Relaxed structures from a DFT study of a W vacancy near the interface of amorphous HfO2 on monolayer WSe2

They can include metastable forms and reference structures, such as a clean host or a free molecule. Learned potentials proposed many of the starting structures, and made any amorphous part.

A periodic cell (H8Hf50O104Se32W15, charge -2), relaxed in HSE06+D3(BJ):
209
Lattice="13.1978 0 0 0 11.4296 0 0 0 20.1295" pbc="T T T"
Se 8.945 0.818 1.439
Se 10.495 3.625 1.507
Se 8.73 6.421 1.486
Se 10.408 9.331 1.527
Se 7.083 9.355 1.524
Se 12.161 0.783 1.565
Se 7.064 3.474 1.613
Se 0.532 3.617 1.598
Se 3.737 3.572 1.644
Se 5.381 6.403 1.568
Se 2.13 6.49 1.627
Se 12.083 6.477 1.554
Se 0.517 9.346 1.611
Se 2.165 0.744 1.689
Se 3.757 9.391 1.677
Se 5.479 0.73 1.817
W 8.725 8.324 3.129
W 10.467 11.262 3.129
W 8.906 2.649 3.18
W 12.07 2.681 3.228
W 0.476 5.521 3.248
W 7.099 5.469 3.165
W 10.415 5.523 3.163
W 5.433 8.34 3.187
W 12.035 8.373 3.209
W 2.117 2.66 3.317
W 5.329 2.654 3.32
W 3.751 5.488 3.257
W 2.136 8.384 3.292
W 0.498 11.235 3.298
W 3.75 11.233 3.393
Se 8.732 0.79 4.702
Se 7.096 9.389 4.682
Se 7.164 3.554 4.806
Se 5.467 6.438 4.815
Se 8.739 6.445 4.798
Se 10.331 9.355 4.794
Se 12.006 0.771 4.887
Se 0.455 3.64 4.929
Se 10.434 3.67 4.86
Se 2.104 6.466 4.902
Se 12.003 6.486 4.871
Se 0.45 9.307 4.921
Se 3.834 9.274 4.946
Se 2.087 0.76 4.999
Se 3.722 3.645 4.963
Se 5.41 0.84 5.078
H 2.971 5.835 6.989
H 5.907 6.59 7.04
O 5.454 3.459 7.257
H 8.46 7.102 7.278
H 0.362 0.322 7.532
O 3.55 6.085 7.718
O 0.127 10.832 7.724
O 0.93 2.051 7.779
O 10.927 2.535 7.79
O 6.165 6.276 7.918
Hf 5.923 1.683 7.951
O 8.386 7.734 8.002
O 2.796 9.366 8.215
O 4.003 0.948 8.312
O 7.93 1.33 8.419
O 13.058 4.993 8.526
Hf 12.655 3.109 8.604
O 1.03 7.636 8.557
Hf 4.999 4.675 8.736
O 11.921 8.604 8.916
O 6.004 11.119 8.911
O 10.657 6.364 9.037
Hf 2.38 1.872 9.096
Hf 2.986 7.494 9.109
Hf 0.648 9.614 9.105
O 3.165 3.776 9.155
Hf 9.862 2.013 9.289
Hf 9.992 8.226 9.316
O 4.999 8.513 9.335
Hf 4.064 10.464 9.292
Hf 6.817 7.47 9.487
O 8.734 3.728 9.6
Hf 12.72 6.657 9.563
O 5.814 2.87 9.656
O 9.821 11.22 9.671
O 2.092 11.379 9.837
O 8.098 9.187 9.873
Hf 7.757 11.221 9.863
O 11.768 1.32 10.137
O 0.828 2.899 10.223
O 6.477 5.46 10.218
O 4.084 6.056 10.213
O 11.256 3.606 10.33
Hf 9.892 5.152 10.596
O 1.633 6.202 10.612
O 2.235 9.009 10.636
O 8.788 7.019 10.727
O 13.014 10.542 10.907
Hf 7.245 3.289 11.006
Hf 2.348 4.321 11.006
O 8.325 1.431 11.06
O 3.17 2.115 11.134
O 13.111 7.98 11.199
O 10.477 8.985 11.22
Hf 11.132 11.125 11.246
O 11.541 6.042 11.393
O 4.306 10.735 11.353
O 6.379 7.83 11.594
O 7.049 10.479 11.703
Hf 12.612 2.617 11.759
Hf 1.635 10.93 11.849
Hf 5.22 6.053 11.906
O 8.804 4.323 12.109
Hf 1.72 7.692 12.134
Hf 8.447 8.752 12.078
O 6.257 1.87 12.314
Hf 4.356 1.238 12.422
O 0.856 4.164 12.379
O 3.742 4.679 12.382
O 6.287 4.4 12.541
O 3.814 7.787 12.498
O 0.697 1.184 12.647
O 11.18 1.265 12.582
Hf 5.284 9.353 12.63
Hf 11.699 7.614 12.664
O 9.338 10.627 12.905
Hf 7.606 0.488 13.16
O 1.345 9.423 13.175
O 2.901 0.132 13.332
O 11.738 3.67 13.296
O 0.433 6.971 13.548
O 9.743 8.037 13.525
O 7.164 8.919 13.725
O 5.569 11.256 13.652
O 8.561 2.214 13.79
O 11.954 9.409 13.764
Hf 7.829 4.194 13.929
O 3.653 2.439 13.978
Hf 13.176 4.978 14.101
O 7.968 6.191 14.134
O 11.408 6.153 14.148
O 5.251 6.286 14.073
Hf 10.53 2.347 14.207
Hf 4.286 4.314 14.409
Hf 1.827 1.494 14.452
O 2.72 5.557 14.6
O 4.844 8.963 14.653
O 0.606 3.045 14.815
Hf 10.266 9.928 14.783
O 10.55 0.521 15.071
O 6.231 3.82 15.087
O 9.567 4.214 15.147
Hf 6.633 7.531 15.121
Hf 0.358 9.306 15.145
O 7.635 0.014 15.159
Hf 9.734 6.446 15.187
Hf 3.527 7.258 15.248
O 1.174 11.217 15.441
Hf 5.604 10.714 15.63
O 2.186 8.634 15.763
O 10.155 8.273 16.002
O 11.433 2.576 16.089
O 13.118 5.1 16.107
O 11.931 10.116 16.192
O 5.193 7.07 16.428
O 2.237 2.05 16.457
O 4.195 3.939 16.516
O 7.934 6.831 16.475
O 13.134 7.802 16.63
O 6.014 1.114 16.742
O 6.621 9.383 16.71
O 3.977 11.074 16.845
O 8.068 2.827 16.921
Hf 0.179 3.17 16.889
O 9.542 10.634 16.943
Hf 11.371 0.535 17.034
Hf 8.189 0.744 17.065
Hf 6.141 3.355 17.089
O 10.179 5.784 17.099
O 2.953 6.541 17.063
Hf 10.05 3.691 17.264
Hf 1.902 0.112 17.397
O 0.028 1.143 17.571
Hf 12.384 6.128 17.807
Hf 1.695 7.951 17.816
O 9.919 1.614 17.912
Hf 10.564 8.97 17.873
O 6.407 5.102 18.049
Hf 3.149 3.095 18.066
O 11.869 4.085 18.128
Hf 4.685 6.419 18.239
O 1.351 9.895 18.24
O 1.359 3.738 18.341
Hf 8.082 6.397 18.357
Hf 5.001 0.504 18.508
O 8.765 8.379 18.648
O 7.246 0.009 18.654
O 5.144 2.581 18.678
O 3.036 1.124 18.786
O 11.339 7.49 18.799
Hf 6.923 9.394 18.784
O 11.47 10.636 18.753
O 8.954 4.552 18.931
O 0.773 6.574 18.851
O 6.386 7.428 18.918
O 3.572 8.008 18.974
O 3.554 4.929 19.143
H 12.349 10.531 19.135
H 4.033 8.847 19.221
O 5.108 10.082 19.215
H 2.644 5.253 19.262
H 8.475 3.982 19.543

A periodic cell (H8Hf50O104Se32W15, charge -2, net moment 2 μB), relaxed in HSE06+D3(BJ):
209
Lattice="13.1978 0 0 0 11.4296 0 0 0 20.1295" pbc="T T T"
Se 8.927 0.802 1.408
Se 10.477 3.61 1.504
Se 8.719 6.412 1.49
Se 10.391 9.312 1.534
Se 12.143 0.764 1.553
Se 7.045 3.476 1.588
Se 0.514 3.604 1.59
Se 3.724 3.553 1.642
Se 5.368 6.39 1.561
Se 2.116 6.478 1.622
Se 12.068 6.464 1.554
Se 0.506 9.33 1.603
Se 7.08 9.353 1.551
Se 2.137 0.732 1.67
Se 3.757 9.379 1.688
Se 5.463 0.704 1.808
W 8.724 8.306 3.139
W 10.45 11.262 3.13
W 8.866 2.627 3.153
W 12.055 2.66 3.219
W 0.463 5.505 3.244
W 3.739 5.473 3.249
W 7.082 5.455 3.161
W 10.398 5.504 3.16
W 5.426 8.303 3.198
W 12.029 8.363 3.209
W 2.095 2.639 3.308
W 5.337 2.642 3.308
W 2.119 8.372 3.289
W 0.485 11.217 3.291
W 3.723 11.258 3.384
Se 8.677 0.732 4.647
Se 7.151 3.542 4.802
Se 10.404 3.635 4.843
Se 5.448 6.406 4.819
Se 8.725 6.424 4.797
Se 7.074 9.292 4.764
Se 10.321 9.337 4.795
Se 11.995 0.757 4.886
Se 0.437 3.624 4.922
Se 3.712 3.621 4.946
Se 2.092 6.451 4.897
Se 11.989 6.469 4.867
Se 0.44 9.294 4.922
Se 3.826 9.27 4.929
Se 2.06 0.752 5.001
Se 5.397 0.818 5.066
H 2.974 5.843 6.988
H 5.914 6.604 7.042
O 5.454 3.462 7.254
H 8.459 7.118 7.274
H 0.368 0.327 7.53
O 3.554 6.092 7.716
O 0.134 10.836 7.722
O 0.936 2.057 7.78
O 10.933 2.541 7.791
O 6.17 6.283 7.918
Hf 5.928 1.688 7.952
O 8.392 7.74 8.006
O 2.802 9.371 8.216
O 4.008 0.953 8.311
O 7.936 1.335 8.418
O 13.064 4.999 8.526
Hf 12.662 3.116 8.604
O 1.035 7.642 8.558
Hf 5.004 4.68 8.733
O 11.927 8.61 8.918
O 6.009 11.125 8.912
O 10.664 6.369 9.04
Hf 2.386 1.877 9.097
Hf 2.992 7.499 9.11
Hf 0.654 9.62 9.105
O 3.171 3.781 9.155
Hf 9.869 2.018 9.29
Hf 9.998 8.231 9.318
O 5.004 8.519 9.338
Hf 4.069 10.469 9.292
Hf 6.823 7.476 9.488
O 8.741 3.734 9.601
Hf 12.726 6.663 9.564
O 5.821 2.875 9.653
O 9.827 11.225 9.672
O 2.097 11.384 9.837
O 8.104 9.192 9.876
Hf 7.763 11.227 9.864
O 11.774 1.325 10.138
O 0.834 2.905 10.223
O 6.482 5.465 10.216
O 4.088 6.06 10.213
O 11.263 3.611 10.33
Hf 9.898 5.158 10.597
O 1.638 6.208 10.613
O 2.24 9.014 10.637
O 8.793 7.024 10.729
O 13.02 10.548 10.907
Hf 7.251 3.294 11.006
Hf 2.353 4.327 11.006
O 8.33 1.437 11.06
O 3.176 2.119 11.134
O 13.116 7.985 11.201
O 10.483 8.991 11.222
Hf 11.138 11.131 11.247
O 11.547 6.046 11.396
O 4.31 10.74 11.354
O 6.384 7.835 11.595
O 7.053 10.485 11.704
Hf 12.618 2.623 11.76
Hf 1.642 10.935 11.85
Hf 5.225 6.058 11.905
O 8.81 4.326 12.11
Hf 1.725 7.698 12.136
Hf 8.452 8.758 12.08
O 6.263 1.875 12.315
Hf 4.361 1.244 12.424
O 0.862 4.17 12.38
O 3.748 4.683 12.383
O 6.294 4.406 12.539
O 3.819 7.792 12.499
O 0.702 1.189 12.648
O 11.186 1.27 12.582
Hf 5.289 9.359 12.63
Hf 11.704 7.618 12.666
O 9.342 10.632 12.907
Hf 7.611 0.493 13.162
O 1.35 9.429 13.176
O 2.906 0.137 13.333
O 11.745 3.675 13.297
O 9.748 8.042 13.528
O 0.438 6.977 13.55
O 7.169 8.925 13.727
O 5.574 11.261 13.654
O 8.567 2.218 13.792
O 11.96 9.413 13.766
Hf 7.833 4.197 13.929
O 3.657 2.444 13.979
Hf 13.183 4.983 14.103
O 7.972 6.194 14.134
O 5.255 6.29 14.073
Hf 10.535 2.352 14.208
O 11.413 6.158 14.151
Hf 4.288 4.319 14.411
Hf 1.832 1.498 14.454
O 2.722 5.563 14.6
O 4.849 8.968 14.654
O 0.612 3.05 14.817
Hf 10.271 9.933 14.785
O 10.558 0.526 15.072
O 6.233 3.823 15.086
O 9.572 4.22 15.148
Hf 6.636 7.534 15.119
Hf 0.363 9.311 15.147
O 7.638 0.02 15.161
Hf 9.738 6.451 15.188
Hf 3.531 7.264 15.248
O 1.178 11.222 15.443
Hf 5.607 10.719 15.632
O 2.192 8.64 15.765
O 10.16 8.278 16.005
O 11.438 2.58 16.09
O 13.123 5.105 16.108
O 11.936 10.121 16.195
O 5.197 7.077 16.428
O 2.242 2.054 16.459
O 4.199 3.946 16.518
O 7.937 6.84 16.474
O 13.141 7.806 16.63
O 6.018 1.119 16.745
O 6.623 9.392 16.718
O 3.981 11.078 16.848
O 8.071 2.832 16.921
Hf 0.183 3.175 16.891
O 9.545 10.639 16.941
Hf 11.375 0.54 17.035
Hf 8.191 0.748 17.068
Hf 6.144 3.358 17.088
O 10.178 5.79 17.102
O 2.958 6.545 17.062
Hf 10.053 3.696 17.264
Hf 1.906 0.116 17.399
O 0.032 1.148 17.573
Hf 12.387 6.134 17.808
Hf 1.7 7.955 17.817
O 9.922 1.62 17.911
Hf 10.564 8.975 17.877
O 6.411 5.106 18.046
Hf 3.153 3.099 18.069
O 11.872 4.092 18.128
Hf 4.689 6.422 18.238
O 1.358 9.899 18.241
O 1.363 3.741 18.345
Hf 8.085 6.401 18.355
Hf 5.005 0.507 18.513
O 7.248 0.013 18.657
O 5.149 2.585 18.68
O 8.767 8.382 18.653
O 3.04 1.129 18.789
O 11.345 7.498 18.8
Hf 6.924 9.398 18.789
O 11.467 10.643 18.756
O 8.957 4.556 18.931
O 0.777 6.577 18.851
O 6.389 7.431 18.922
O 3.575 8.008 18.977
O 3.559 4.933 19.145
H 4.034 8.847 19.229
O 5.111 10.085 19.222
H 12.339 10.543 19.15
H 2.649 5.258 19.264
H 8.477 3.984 19.54

A periodic cell (H8Hf50O104Se32W15, charge -3, net moment 3 μB), relaxed in HSE06+D3(BJ):
209
Lattice="13.1978 0 0 0 11.4296 0 0 0 20.1295" pbc="T T T"
Se 8.854 0.777 1.481
Se 10.459 3.6 1.514
Se 5.355 6.384 1.538
Se 8.718 6.41 1.471
Se 7.073 9.359 1.545
Se 12.114 0.762 1.571
Se 3.715 3.548 1.621
Se 7.051 3.504 1.562
Se 0.498 3.609 1.59
Se 2.104 6.481 1.616
Se 12.056 6.469 1.554
Se 0.49 9.333 1.6
Se 10.375 9.337 1.561
Se 2.116 0.739 1.651
Se 5.439 0.709 1.705
Se 3.749 9.381 1.678
W 7.072 5.465 3.146
W 8.708 8.282 3.136
W 8.822 2.651 3.156
W 12.048 2.66 3.226
W 0.455 5.51 3.241
W 3.729 5.471 3.233
W 10.393 5.502 3.159
W 5.425 8.286 3.179
W 12.022 8.365 3.214
W 10.431 11.282 3.174
W 2.088 2.639 3.293
W 5.356 2.666 3.271
W 2.111 8.376 3.278
W 0.482 11.22 3.289
W 3.725 11.282 3.34
Se 7.069 9.304 4.734
Se 8.729 0.76 4.76
Se 7.139 3.568 4.794
Se 10.387 3.632 4.843
Se 5.437 6.407 4.81
Se 8.715 6.417 4.799
Se 10.306 9.336 4.799
Se 12.008 0.764 4.896
Se 0.438 3.627 4.917
Se 3.721 3.611 4.923
Se 2.094 6.455 4.888
Se 11.981 6.469 4.868
Se 0.44 9.296 4.918
Se 3.832 9.293 4.895
Se 2.08 0.754 4.984
Se 5.466 0.797 4.992
H 3.028 5.88 6.939
H 5.943 6.577 7.028
O 5.451 3.454 7.253
H 8.454 7.148 7.251
H 0.373 0.32 7.517
O 3.554 6.083 7.722
O 0.137 10.837 7.735
O 0.945 2.053 7.783
O 10.936 2.549 7.792
Hf 5.934 1.673 7.914
O 6.18 6.273 7.917
O 8.392 7.745 8.007
O 2.802 9.368 8.222
O 4.015 0.947 8.303
O 7.938 1.332 8.418
O 13.069 4.994 8.543
Hf 12.668 3.108 8.6
O 1.037 7.637 8.562
Hf 5.011 4.671 8.73
O 11.929 8.609 8.921
O 6.012 11.121 8.911
O 10.666 6.369 9.041
Hf 2.396 1.874 9.093
Hf 2.996 7.492 9.104
Hf 0.661 9.616 9.106
O 3.178 3.777 9.162
Hf 9.865 2.016 9.277
Hf 9.998 8.231 9.316
O 5.009 8.517 9.332
Hf 4.075 10.465 9.293
Hf 6.824 7.472 9.485
O 5.833 2.867 9.643
O 8.743 3.731 9.6
Hf 12.726 6.661 9.566
O 9.826 11.225 9.667
O 2.107 11.383 9.841
O 8.105 9.193 9.882
Hf 7.761 11.229 9.866
O 11.781 1.323 10.121
O 0.841 2.897 10.223
O 6.488 5.461 10.22
O 4.099 6.065 10.211
O 11.265 3.608 10.334
Hf 9.899 5.154 10.596
O 1.646 6.204 10.617
O 2.243 9.014 10.642
O 8.797 7.024 10.728
O 13.023 10.546 10.906
Hf 7.249 3.288 11.002
Hf 2.357 4.321 11.007
O 8.33 1.437 11.058
O 3.183 2.115 11.136
O 13.119 7.983 11.201
O 10.484 8.997 11.222
Hf 11.142 11.133 11.234
O 11.547 6.045 11.396
O 4.32 10.735 11.357
O 6.386 7.835 11.595
O 7.054 10.486 11.712
Hf 12.621 2.619 11.753
Hf 5.232 6.058 11.908
Hf 1.643 10.929 11.852
O 8.809 4.33 12.109
Hf 1.732 7.694 12.137
Hf 8.455 8.758 12.081
O 6.263 1.87 12.318
Hf 4.364 1.236 12.427
O 0.863 4.161 12.378
O 3.752 4.683 12.38
O 6.293 4.401 12.542
O 3.823 7.793 12.51
O 0.702 1.183 12.646
O 11.182 1.273 12.564
Hf 5.297 9.358 12.647
Hf 11.71 7.616 12.669
O 9.337 10.629 12.92
Hf 7.607 0.49 13.175
O 1.349 9.423 13.177
O 2.906 0.132 13.334
O 11.744 3.672 13.29
O 0.443 6.96 13.539
O 9.754 8.038 13.524
O 7.176 8.919 13.73
O 5.571 11.257 13.671
O 8.572 2.216 13.788
O 11.968 9.4 13.781
Hf 7.837 4.199 13.931
O 3.66 2.441 13.979
Hf 13.183 4.976 14.1
O 7.974 6.195 14.145
O 5.266 6.291 14.077
Hf 10.54 2.347 14.202
O 11.416 6.154 14.15
Hf 4.299 4.315 14.41
Hf 1.833 1.496 14.457
O 2.732 5.557 14.596
O 4.858 8.967 14.668
O 0.606 3.041 14.81
Hf 10.275 9.93 14.789
O 10.607 0.516 15.046
O 6.24 3.816 15.088
O 9.572 4.215 15.144
Hf 6.648 7.543 15.145
O 7.626 0.045 15.174
Hf 9.744 6.45 15.192
Hf 3.542 7.258 15.246
Hf 0.368 9.309 15.16
O 1.179 11.223 15.445
Hf 5.603 10.722 15.665
O 2.202 8.635 15.752
O 10.149 8.278 16.008
O 11.436 2.58 16.083
O 13.131 5.097 16.102
O 11.939 10.106 16.219
O 5.202 7.067 16.434
O 2.24 2.056 16.456
O 4.201 3.94 16.512
O 7.946 6.819 16.492
O 13.156 7.789 16.61
O 6.631 9.388 16.722
O 6.017 1.117 16.788
O 8.07 2.83 16.924
Hf 0.184 3.167 16.89
O 9.543 10.646 16.901
O 3.977 11.084 16.866
Hf 11.38 0.54 17.027
Hf 8.187 0.748 17.09
Hf 6.143 3.358 17.096
O 10.218 5.782 17.083
O 2.962 6.539 17.055
Hf 10.055 3.696 17.26
Hf 1.919 0.115 17.403
O 0.03 1.146 17.572
Hf 12.39 6.127 17.798
Hf 1.704 7.945 17.811
O 9.924 1.619 17.902
Hf 10.552 8.983 17.885
Hf 3.152 3.105 18.072
O 11.877 4.082 18.123
O 6.405 5.105 18.057
Hf 4.686 6.421 18.248
O 1.372 9.888 18.216
O 1.359 3.743 18.338
Hf 8.07 6.404 18.385
Hf 5.006 0.524 18.579
O 7.257 0.006 18.683
O 5.141 2.608 18.688
O 8.762 8.383 18.652
O 3.034 1.14 18.794
O 0.779 6.571 18.842
O 11.357 7.509 18.779
Hf 6.921 9.402 18.837
O 11.392 10.672 18.761
O 8.964 4.562 18.918
O 6.382 7.433 18.923
O 3.569 8.006 18.97
O 3.544 4.938 19.136
H 4.023 8.845 19.23
O 5.098 10.073 19.206
H 2.637 5.264 19.271
H 12.165 10.649 19.331
H 8.519 3.999 19.563

A periodic cell (H8Hf50O104Se32W15, charge -3, net moment 3 μB), relaxed in HSE06+D3(BJ):
209
Lattice="13.1978 0 0 0 11.4296 0 0 0 20.1295" pbc="T T T"
Se 8.852 0.776 1.474
Se 10.457 3.599 1.508
Se 5.353 6.384 1.532
Se 8.716 6.41 1.465
Se 12.055 6.468 1.547
Se 7.072 9.358 1.538
Se 2.114 0.738 1.644
Se 12.113 0.761 1.564
Se 3.713 3.547 1.614
Se 7.049 3.503 1.555
Se 0.496 3.608 1.583
Se 2.102 6.48 1.609
Se 0.489 9.332 1.593
Se 10.373 9.336 1.554
Se 5.437 0.708 1.698
Se 3.748 9.38 1.671
W 8.82 2.65 3.149
W 7.071 5.464 3.139
W 8.707 8.281 3.129
W 12.046 2.659 3.219
W 0.453 5.509 3.235
W 3.728 5.47 3.227
W 10.391 5.501 3.153
W 5.423 8.285 3.172
W 12.02 8.364 3.207
W 10.429 11.281 3.167
W 2.087 2.638 3.286
W 5.354 2.665 3.264
W 2.109 8.375 3.271
W 0.481 11.219 3.282
W 3.724 11.281 3.333
Se 7.067 9.302 4.728
Se 8.728 0.759 4.754
Se 7.137 3.567 4.787
Se 10.385 3.631 4.836
Se 5.435 6.406 4.803
Se 8.714 6.416 4.793
Se 10.304 9.335 4.793
Se 12.007 0.763 4.889
Se 0.436 3.627 4.91
Se 3.719 3.61 4.916
Se 2.092 6.454 4.881
Se 11.979 6.468 4.861
Se 0.439 9.296 4.911
Se 3.831 9.293 4.888
Se 2.078 0.753 4.977
Se 5.465 0.796 4.985
H 3.026 5.88 6.931
H 5.941 6.576 7.021
O 5.448 3.453 7.247
H 8.453 7.147 7.245
H 0.37 0.32 7.51
O 3.552 6.083 7.715
O 0.135 10.836 7.728
O 0.943 2.052 7.776
O 10.934 2.548 7.785
Hf 5.931 1.672 7.908
O 6.178 6.271 7.91
O 8.39 7.744 8.001
O 2.799 9.367 8.215
O 4.013 0.946 8.296
O 7.935 1.331 8.411
O 13.066 4.993 8.536
Hf 12.665 3.107 8.593
O 1.035 7.636 8.555
Hf 5.009 4.67 8.723
O 11.926 8.608 8.915
O 6.01 11.12 8.904
O 10.664 6.368 9.034
Hf 2.393 1.872 9.086
Hf 2.994 7.491 9.098
Hf 0.658 9.615 9.099
O 3.176 3.776 9.155
Hf 9.863 2.015 9.271
Hf 9.996 8.23 9.309
O 5.006 8.516 9.326
Hf 4.073 10.464 9.287
Hf 6.822 7.471 9.478
O 5.831 2.866 9.636
O 8.741 3.73 9.594
Hf 12.724 6.66 9.56
O 9.823 11.224 9.661
O 2.104 11.382 9.834
O 8.102 9.191 9.875
Hf 7.758 11.227 9.86
O 11.779 1.322 10.114
O 0.838 2.896 10.216
O 6.485 5.461 10.213
O 4.095 6.063 10.205
O 11.263 3.607 10.327
Hf 9.897 5.153 10.59
O 1.643 6.203 10.61
O 2.241 9.012 10.635
O 8.795 7.023 10.721
O 13.021 10.545 10.899
Hf 7.247 3.287 10.996
Hf 2.355 4.32 11
O 8.328 1.435 11.051
O 3.181 2.114 11.13
O 13.117 7.982 11.195
O 10.482 8.996 11.215
Hf 11.14 11.132 11.227
O 11.545 6.044 11.39
O 4.317 10.733 11.35
O 6.384 7.834 11.589
Hf 12.619 2.619 11.746
O 7.052 10.485 11.705
Hf 1.64 10.928 11.845
Hf 5.229 6.057 11.901
O 8.807 4.329 12.102
Hf 1.73 7.694 12.131
Hf 8.452 8.757 12.075
O 6.261 1.869 12.311
Hf 4.361 1.234 12.42
O 0.861 4.16 12.371
O 3.749 4.682 12.374
O 6.291 4.4 12.535
O 3.82 7.791 12.503
O 0.699 1.182 12.639
O 11.179 1.272 12.556
Hf 5.295 9.356 12.64
Hf 11.708 7.615 12.662
O 9.335 10.628 12.914
Hf 7.605 0.489 13.168
O 1.346 9.422 13.17
O 2.903 0.131 13.327
O 11.742 3.671 13.284
O 0.44 6.959 13.532
O 9.752 8.037 13.517
O 7.173 8.918 13.724
O 5.569 11.256 13.664
O 8.57 2.214 13.782
O 11.966 9.399 13.775
Hf 7.835 4.198 13.924
O 3.657 2.439 13.972
Hf 13.181 4.975 14.093
O 7.972 6.194 14.138
O 11.414 6.153 14.144
O 5.263 6.29 14.07
Hf 10.538 2.346 14.195
Hf 1.831 1.494 14.45
Hf 4.296 4.314 14.403
O 2.729 5.556 14.589
O 4.856 8.966 14.661
O 0.604 3.039 14.803
Hf 10.272 9.929 14.783
O 10.606 0.515 15.039
O 6.238 3.815 15.081
O 9.57 4.214 15.137
Hf 6.645 7.542 15.139
O 7.624 0.044 15.168
Hf 9.741 6.449 15.185
Hf 3.54 7.256 15.239
Hf 0.366 9.308 15.154
O 1.177 11.222 15.438
O 2.2 8.634 15.745
Hf 5.6 10.721 15.658
O 10.147 8.277 16.001
O 11.433 2.579 16.076
O 13.129 5.096 16.095
O 11.936 10.104 16.213
O 2.238 2.055 16.45
O 5.2 7.066 16.427
O 4.199 3.939 16.506
O 7.944 6.818 16.485
O 13.154 7.788 16.603
O 6.628 9.386 16.715
O 6.014 1.116 16.782
O 8.068 2.83 16.918
Hf 0.182 3.167 16.884
O 9.54 10.645 16.893
O 3.975 11.083 16.859
Hf 11.377 0.539 17.02
O 2.96 6.537 17.049
Hf 8.184 0.747 17.083
Hf 6.141 3.356 17.09
O 10.216 5.781 17.076
Hf 10.053 3.695 17.253
Hf 1.917 0.114 17.396
O 0.027 1.145 17.566
Hf 12.387 6.126 17.791
Hf 1.702 7.944 17.804
O 9.921 1.618 17.895
Hf 10.55 8.982 17.878
O 6.403 5.104 18.05
Hf 3.15 3.104 18.065
O 11.874 4.081 18.116
Hf 4.684 6.419 18.241
O 1.37 9.887 18.209
O 1.357 3.741 18.332
Hf 8.068 6.402 18.378
Hf 5.004 0.523 18.573
O 8.76 8.382 18.645
O 7.254 0.005 18.677
O 5.139 2.607 18.681
O 3.032 1.139 18.787
O 0.776 6.57 18.835
O 11.355 7.508 18.772
Hf 6.919 9.4 18.83
O 11.388 10.672 18.755
O 8.962 4.561 18.911
O 6.38 7.432 18.916
O 3.567 8.005 18.963
O 3.542 4.937 19.13
H 4.022 8.844 19.222
O 5.096 10.072 19.199
H 2.635 5.262 19.265
H 12.157 10.652 19.329
H 8.518 3.998 19.557
